Simulation summary

Formula; System; Theory; Remark; net Cu GPC at 100 °C [atoms/nm²]; net Cu GPC at 200 °C [atoms/nm²]; net Cu GPC at 300 °C [atoms/nm²]
[Cu(iPr-amd)]2/Si2H6 thermal ALD of Cu on Cu(111); doses: 10 Pa for 2 s then 100 Pa for 10 s, with 5 s purges, iPr-amd: N,N'-diisopropylacetamidinate; a mean-field microkinetic model on rev-vdW-DF2 (worse than guessing on published processes); "this model missed its lab check; the precursor already loosens a ligand as it lands; the model has no sink for the precursor's carbon, so any that stays limits growth; unlimited, CVD-like growth from an endless supply of gas, with solid Si favoured"; 8.7; 250; 4300